Calculated properties

HSE06 on r2SCAN geometries predicts that an In atom (bonded to 5 O; 3.93 Å from the defect) at interstitial H (charge -1; as a hydroxyl; nearest metals Zn at 2.6 Å, In at 2.6 Å, In at 2.9 Å, In at 2.9 Å and In at 3.0 Å) in amorphous In-Ga-Zn oxide (In:Ga:Zn = 2:1:2) (remark: such values missed their lab check, which had only other elements; a learned potential made the glass; it may ionize in a larger cell; metals trap two of the electrons, and in HSE06 such forms are almost never as stable as charge +1) has a quadrupole coupling C_Q of ¹¹⁵In of 206 MHz.

r2SCAN gives an In atom (bonded to 6 O; to 5 O without the defect; 3.84 Å from the defect) at an O vacancy holding one H (charge -1; as H on metal; the missing O was bonded to 1 In and 2 Ga; nearest metals Ga at 1.8 Å, Ga at 2.0 Å, In at 2.4 Å, Ga at 2.8 Å and In at 3.1 Å) in amorphous indium gallium oxide with an atomic In:Ga ratio of 2:1 (remark: such values missed their lab check, which had only other elements; a learned potential made the glass; it may ionize in a larger cell; metals trap two of the electrons, and in HSE06 such forms are almost never as stable as charge +1) a quadrupole coupling C_Q of ¹¹⁵In of 307 MHz and a field-gradient asymmetry η of 0.36.